Simulation summary

Task: estimate the DFT (r2SCAN) result for Sn substituting for Si (site 1 of 2) in Hf2NiSi3 (space group Fmmm) (1 in 18).
Answer: density of states within about 0.4 eV of the Fermi energy 0.254 states/eV per atom